InSb₃S₆ (P2₁/m, no. 11) | r2SCAN+rVV10 | ε(0) 34
NaAlSi₆O(CN₂)₄N₆ (P2₁, no. 4) | PBE0 | ε(0) 6
Na₃Li₂Cu₃Ti₄O₁₂ (Cmcm, no. 63) | r2SCAN+U | ε(0) 21
columbite NiNb₂O₆ | r2SCAN+U, with HSE06's ε∞ | ε(0) 23; vs measured: static permittivity 22.6 (columbite, ceramic, microwave frequency)